First-principles data

DFT (r2SCAN) run on Ga1 Pd3 (P4/mbm, tetragonal) finished: average atomic basin volume of palladium from Bader analysis = 15.9 Å³, average atomic basin volume of gallium from Bader analysis = 11.5 Å³
DFT (r2SCAN) run on Mg2 Mn1 S8 Ti3 (R3̄m, rhombohedral) finished: average atomic basin volume of magnesium from Bader analysis = 6.4 Å³, average atomic basin volume of manganese from Bader analysis = 11.1 Å³, average atomic basin volume of titanium from Bader analysis = 9.5 Å³, average atomic basin volume of sulfur from Bader analysis = 28.2 Å³
DFT (r2SCAN) run on barium tellurate (I4₁/a, tetragonal) finished: average atomic basin volume of barium from Bader analysis = 23.9 Å³, average atomic basin volume of tellurium from Bader analysis = 11.6 Å³, average atomic basin volume of oxygen from Bader analysis = 16.7 Å³
DFT (r2SCAN) run on Ga5 Pt3 Y2 (Cmc2₁, orthorhombic) finished: average atomic basin volume of yttrium from Bader analysis = 14.7 Å³, average atomic basin volume of platinum from Bader analysis = 24.6 Å³, average atomic basin volume of gallium from Bader analysis = 15.3 Å³
DFT (r2SCAN) run on Ca6 Fe1 N5 (P6₃/mcm, hexagonal) finished: average atomic basin volume of calcium from Bader analysis = 13.7 Å³, average atomic basin volume of iron from Bader analysis = 18.1 Å³, average atomic basin volume of nitrogen from Bader analysis = 20.7 Å³
DFT (r2SCAN) run on Hf3 Mg1 N4 (Pm3̄m, cubic) finished: average atomic basin volume of magnesium from Bader analysis = 4.6 Å³, average atomic basin volume of hafnium from Bader analysis = 10.8 Å³, average atomic basin volume of nitrogen from Bader analysis = 13.3 Å³
r2SCAN+U run on Er2Co(SO4)2(TeO3)2 (P-1) finished: average atomic basin volume of erbium from Bader analysis = 12.4 Å³, average atomic basin volume of cobalt from Bader analysis = 8.8 Å³, average atomic basin volume of tellurium from Bader analysis = 19.0 Å³, average atomic basin volume of sulfur from Bader analysis = 3.5 Å³, average atomic basin volume of oxygen from Bader analysis = 14.4 Å³
DFT (r2SCAN) run on Ga2 Mg2 Zn3 (C2/m, monoclinic) finished: average atomic basin volume of magnesium from Bader analysis = 6.9 Å³, average atomic basin volume of zinc from Bader analysis = 18.8 Å³, average atomic basin volume of gallium from Bader analysis = 25.9 Å³
r2SCAN+U run on Co2 La1 O6 Y1 (Pmc2₁, orthorhombic) finished: average atomic basin volume of lanthanum from Bader analysis = 16.4 Å³, average atomic basin volume of yttrium from Bader analysis = 11.8 Å³, average atomic basin volume of cobalt from Bader analysis = 7.2 Å³, average atomic basin volume of oxygen from Bader analysis = 10.7 Å³
r2SCAN+rVV10 run on Al1 La3 Se2 (Immm, orthorhombic) finished: average atomic basin volume of lanthanum from Bader analysis = 24.9 Å³, average atomic basin volume of aluminum from Bader analysis = 37.2 Å³, average atomic basin volume of selenium from Bader analysis = 33.2 Å³
DFT (r2SCAN) run on Ca3SiO4Cl2 (P21/c) finished: average atomic basin volume of calcium from Bader analysis = 12.8 Å³, average atomic basin volume of silicon from Bader analysis = 2.8 Å³, average atomic basin volume of oxygen from Bader analysis = 15.9 Å³, average atomic basin volume of chlorine from Bader analysis = 29.8 Å³
DFT (r2SCAN) run on Li4Ho3YS8 (R-3m) finished: average atomic basin volume of lithium from Bader analysis = 3.9 Å³, average atomic basin volume of holmium from Bader analysis = 14.8 Å³, average atomic basin volume of yttrium from Bader analysis = 14.0 Å³, average atomic basin volume of sulfur from Bader analysis = 31.1 Å³
DFT (r2SCAN) run on InTiSe2 (P-6m2) finished: average atomic basin volume of indium from Bader analysis = 30.5 Å³, average atomic basin volume of titanium from Bader analysis = 10.1 Å³, average atomic basin volume of selenium from Bader analysis = 27.6 Å³
DFT (r2SCAN) run on Al1 Mg6 Sr2 (C2/m, monoclinic) finished: average atomic basin volume of strontium from Bader analysis = 23.3 Å³, average atomic basin volume of magnesium from Bader analysis = 24.8 Å³, average atomic basin volume of aluminum from Bader analysis = 54.3 Å³
r2SCAN+rVV10 run on C₁₃H₁₅N₃O₂ (P2₁/m, monoclinic) finished: average atomic basin volume of carbon from Bader analysis = 8.5 Å³, average atomic basin volume of hydrogen from Bader analysis = 6.6 Å³, average atomic basin volume of oxygen from Bader analysis = 19.7 Å³, average atomic basin volume of nitrogen from Bader analysis = 11.1 Å³
DFT (r2SCAN) run on antiperovskite Sc₃AlC finished: average atomic basin volume of scandium from Bader analysis = 11.9 Å³, average atomic basin volume of aluminum from Bader analysis = 37.7 Å³, average atomic basin volume of carbon from Bader analysis = 17.8 Å³
DFT (r2SCAN) run on Cu4TeSe3 (Pmn21) finished: average atomic basin volume of copper from Bader analysis = 14.7 Å³, average atomic basin volume of tellurium from Bader analysis = 31.9 Å³, average atomic basin volume of selenium from Bader analysis = 26.3 Å³
r2SCAN+rVV10 run on Rb3 Se3 Ta1 Te1 (R3m, rhombohedral) finished: average atomic basin volume of rubidium from Bader analysis = 29.9 Å³, average atomic basin volume of tantalum from Bader analysis = 16.9 Å³, average atomic basin volume of tellurium from Bader analysis = 52.0 Å³, average atomic basin volume of selenium from Bader analysis = 44.0 Å³
DFT (r2SCAN) run on ordered W₀.₅Mo₀.₅ (Cmmm, orthorhombic) finished: average atomic basin volume of tungsten from Bader analysis = 16.5 Å³, average atomic basin volume of molybdenum from Bader analysis = 15.1 Å³
DFT (r2SCAN) run on Mg5Ga6 (P63/mcm) finished: average atomic basin volume of magnesium from Bader analysis = 7.6 Å³, average atomic basin volume of gallium from Bader analysis = 29.1 Å³
DFT (r2SCAN) run on Al1 Pt2 Sr2 Zn1 (Ibam, orthorhombic) finished: average atomic basin volume of strontium from Bader analysis = 20.7 Å³, average atomic basin volume of platinum from Bader analysis = 37.4 Å³, average atomic basin volume of zinc from Bader analysis = 15.0 Å³, average atomic basin volume of aluminum from Bader analysis = 7.7 Å³
DFT (r2SCAN) run on Cu4 Zn3 (R3̄, rhombohedral) finished: average atomic basin volume of copper from Bader analysis = 12.4 Å³, average atomic basin volume of zinc from Bader analysis = 12.1 Å³
DFT (r2SCAN) run on Cu1 Ge4 Y2 (Amm2, orthorhombic) finished: average atomic basin volume of yttrium from Bader analysis = 15.8 Å³, average atomic basin volume of copper from Bader analysis = 14.6 Å³, average atomic basin volume of germanium from Bader analysis = 22.8 Å³
DFT (r2SCAN) run on Mg5 Zn6 Zr1 (Cmmm, orthorhombic) finished: average atomic basin volume of magnesium from Bader analysis = 6.4 Å³, average atomic basin volume of zirconium from Bader analysis = 17.1 Å³, average atomic basin volume of zinc from Bader analysis = 26.8 Å³
DFT (r2SCAN) run on Mo1 Sn2 Ti5 (I4/mmm, tetragonal) finished: average atomic basin volume of titanium from Bader analysis = 13.0 Å³, average atomic basin volume of molybdenum from Bader analysis = 24.5 Å³, average atomic basin volume of tin from Bader analysis = 25.7 Å³
r2SCAN+U run on Cu2 Nd2 O5 (Pbam, orthorhombic) finished: average atomic basin volume of neodymium from Bader analysis = 15.6 Å³, average atomic basin volume of copper from Bader analysis = 9.3 Å³, average atomic basin volume of oxygen from Bader analysis = 11.7 Å³
DFT (r2SCAN) run on Ge1 Mg2 Sr1 Zn1 (I4mm, tetragonal) finished: average atomic basin volume of strontium from Bader analysis = 20.6 Å³, average atomic basin volume of magnesium from Bader analysis = 8.9 Å³, average atomic basin volume of zinc from Bader analysis = 37.4 Å³, average atomic basin volume of germanium from Bader analysis = 41.4 Å³
DFT (r2SCAN) run on Cu2 Ga1 Ti1 (Fm3̄m, cubic) finished: average atomic basin volume of copper from Bader analysis = 14.2 Å³, average atomic basin volume of titanium from Bader analysis = 10.1 Å³, average atomic basin volume of gallium from Bader analysis = 14.6 Å³
r2SCAN+rVV10 run on La1 Sb5 Y4 (Immm, orthorhombic) finished: average atomic basin volume of lanthanum from Bader analysis = 23.2 Å³, average atomic basin volume of yttrium from Bader analysis = 17.1 Å³, average atomic basin volume of antimony from Bader analysis = 42.9 Å³
DFT (r2SCAN) run on Al2 Cu1 La3 O9 (P3̄m1, trigonal) finished: average atomic basin volume of lanthanum from Bader analysis = 16.9 Å³, average atomic basin volume of copper from Bader analysis = 6.9 Å³, average atomic basin volume of aluminum from Bader analysis = 3.0 Å³, average atomic basin volume of oxygen from Bader analysis = 11.4 Å³
DFT (r2SCAN) run on Ca8 Ga2 Ge1 (C2/m, monoclinic) finished: average atomic basin volume of calcium from Bader analysis = 19.2 Å³, average atomic basin volume of gallium from Bader analysis = 60.5 Å³, average atomic basin volume of germanium from Bader analysis = 60.3 Å³
DFT (r2SCAN) run on Al6 Pd1 Rh1 Sr2 (R3̄m, rhombohedral) finished: average atomic basin volume of strontium from Bader analysis = 20.9 Å³, average atomic basin volume of rhodium from Bader analysis = 42.4 Å³, average atomic basin volume of palladium from Bader analysis = 40.5 Å³, average atomic basin volume of aluminum from Bader analysis = 15.1 Å³